Computed values

r2SCAN+rVV10 predicts that a free-standing (001) slab of monoclinic (P21/c) HfO2 with 6 cation layers (2×1 cell, bare, 1 Ce_Hf per 53 Å² cell, dopants in the second cation layer) (remark: not checked against measurements) has a site-averaged cerium effective coordination number of 6.3, an average length of the bonds formed by cerium of 2.244 Å, an average Bader charge on the cerium atoms of 2.40 e and a mean bond-vector change far from the dopant atoms of 0.02 Å.
r2SCAN+rVV10 predicts that a free-standing (001) slab of monoclinic (P21/c) Hf0.5Zr0.5O2 with 6 cation layers (Hf and Zr in alternate planes, 2×1 cell, bare, doped with 1 Ce for Hf per 53 Å² cell, dopants in the second cation layer at the face with the lower vacuum level before doping) (remark: not checked against measurements) has a site-averaged cerium effective coordination number of 6.3, an average length of the bonds formed by cerium of 2.251 Å, an average Bader charge on the cerium atoms of 2.40 e and a mean bond-vector change far from the dopant atoms of 0.02 Å.